First-principles data

| crystal | symmetry | theory | result |
|---|---|---|---|
| Ti3Ni2Zn3 | P4/mmm | r2SCAN, for its lowest face | surface energy γ 1.25 J m⁻²; work function 3.78 eV |
| Cd$_{2}$Se$_{3}$Zn | Imm2 | r2SCAN+rVV10, for its lowest face | surface energy γ 0.48 J m⁻²; ionization potential of the surface 5.94 eV |
| Cs$_{3}$Hg$_{7}$Pd$_{2}$ | I4/mmm | r2SCAN+rVV10, for its lowest face | surface energy γ 0.19 J m⁻²; work function 2.47 eV |
| O$_{8}$P$_{2}$RbTa | C2/m | r2SCAN+rVV10, for its lowest face | surface energy γ 0.33 J m⁻²; ionization potential of the surface 6.02 eV |
| rock-salt yttrium monoantimonide | Fm$\bar{3}$m | PBEsol, for its lowest face | surface energy γ 0.64 J m⁻²; work function 4.14 eV |
| S$_{4}$Ta$_{2}$Tl | Imm2 | r2SCAN+rVV10, for its lowest face | surface energy γ 0.24 J m⁻²; work function 3.62 eV |
| Cu$_{4}$GdY | Imm2 | r2SCAN, for its lowest face | surface energy γ 1.16 J m⁻²; work function 2.98 eV |
| Pt$_{8}$Sc | I4/mmm | r2SCAN, for its lowest face | surface energy γ 1.74 J m⁻²; work function 5.22 eV |
| B$_{6}$Mn$_{5}$ | Cmmm | r2SCAN, for its lowest face | surface energy γ 2.28 J m⁻²; work function 4.82 eV |
| D03-ordered CoFe$_{3}$ | - | r2SCAN, for its lowest face | surface energy γ 2.60 J m⁻²; work function 4.88 eV |
| Hf$_{3}$N$_{4}$Sc$_{2}$ | P$\bar{3}$m1 | r2SCAN, for its lowest face | surface energy γ 1.59 J m⁻²; work function 2.90 eV |
| BiNi$_{2}$Te | P$\bar{6}$m2 | r2SCAN+rVV10, for its lowest face | surface energy γ 0.58 J m⁻²; work function 4.35 eV |
| Zr3AsTe3 | P3m1 | r2SCAN+rVV10, for its lowest face | surface energy γ 0.19 J m⁻²; work function 5.10 eV |
| Al$_{3}$Pd | P2$_{1}$/m | r2SCAN, for its lowest face | surface energy γ 0.93 J m⁻²; work function 4.16 eV |
| CuPtTe$_{4}$ | P2/m | r2SCAN+rVV10, for its lowest face | surface energy γ 0.35 J m⁻²; work function 4.95 eV |
| spinel magnesium manganese(III) oxide | I4$_{1}$/amd | r2SCAN, for its lowest face | surface energy γ 0.92 J m⁻²; ionization potential of the surface 4.85 eV |
| IrZnZr | Cmcm | r2SCAN, for its lowest face | surface energy γ 1.69 J m⁻²; work function 3.90 eV |
| Pt$_{8}$RbSr$_{3}$ | R3m | r2SCAN, for its lowest face | surface energy γ 0.80 J m⁻²; work function 2.26 eV |
| CCOC (Ca$_{2}$CuO$_{2}$Cl$_{2}$) | I4/mmm | r2SCAN+rVV10, for its lowest face | surface energy γ 0.24 J m⁻²; ionization potential of the surface 5.63 eV |
| AuSbTe | C2/c | r2SCAN+rVV10, for its lowest face | surface energy γ 0.40 J m⁻²; ionization potential of the surface 4.88 eV |
| MgOsO4 | Cmmm | r2SCAN, for its lowest face | surface energy γ 0.83 J m⁻²; work function 5.91 eV |
| Sc$_{3}$SiTe$_{2}$ | C2/m | r2SCAN, for its lowest face | surface energy γ 0.57 J m⁻²; work function 3.67 eV |
| ErNiP | P6$_{3}$/mmc | r2SCAN, for its lowest face | surface energy γ 1.51 J m⁻²; work function 3.67 eV |
| CuSn$_{2}$Sr | Cmcm | r2SCAN+rVV10, for its lowest face | surface energy γ 0.77 J m⁻²; work function 3.73 eV |